| Compound | Symmetry | System | Functional | Remark | Result |
|---|---|---|---|---|---|
| trigonal Se | #152 | (0001)-plane biaxial strain: -3% | r2SCAN+rVV10 | - | effective mass of electrons 0.16 m_e |
| HfTa2Nb2N5 | I4mm | +0.75% biaxial strain in the (001) plane | DFT (PBE) | - | average volume per atom 11 Å^3/atom |
| tetragonal KLaSn2O6 | #123 | - | MACE-MPA-0+D3(BJ) (machine-learned potential) | - | compression modulus 158 GPa |
| cubic VRuSi | #216 | - | DFT (PBEsol) | - | E_f -0.3 eV atom⁻¹ |
| orthorhombic AlB2N3 | #36 | - | HSE06@PBE | - | theoretical E_g 5.8 eV |
| rhombohedral InGaNAs | #160 | - | DFT (PBE) | - | crystallographic density D_x 5.757 g/cm3; average distance from each atom to its closest neighbor 2.204 angstrom; cell length a 3.792 angstrom; lattice parameter c 38.01 angstrom; average N-site bond length (4 nearest neighbors) 2.186 angstrom |
| In4P2AsSb | Pmm2 | +0.75% uniaxial strain along [010] | GFN1-xTB (tight binding) | - | E_strained − E_unstrained 0.231 meV/atom; applied uniaxial stress (σ > 0 for tension) 0.381 GPa |
| Al4PAs3 | Amm2 | - | SevenNet-l3i5 (machine-learned potential) | - | compression modulus 72 GPa |
| rhombohedral GeSb2Se2Te2 | #166 | (0001)-plane biaxial strain: -1.5% | DFT (r2SCAN) | - | DOS near E_F (about ±0.2 eV) 0.134 states/eV per atom; E_strained − E_unstrained 2.929 meV/atom; mean in-plane stress σ_∥ (positive = tensile) -1.002 GPa |
| γ-CuBr | #216 | +1% strain applied along the [111] axis | PBE+D3(BJ) | - | lowest ω_opt(Γ) (< 0 if imaginary) 149.8 cm⁻¹ |
| tetragonal ordered Hf0.5Zr0.5O2 | #115 | - | PBE+rVV10L | - | theoretical E_g 4.2 eV |
| tetragonal Hf2TiN3 | #139 | - | RPBE | doubtful: it includes the strain energy of another functional's geometry | E_f -1.5 eV atom⁻¹ |